Crystal, Space group, Functional, Reflectance (λ = 450 nm) [%], Reflectance (λ = 550 nm) [%], Reflectance (λ = 633 nm) [%], Reflectance (λ = 650 nm) [%]
monoclinic LaAg3Ga, Cm, DFT (r2SCAN), 45, 57, 64, 64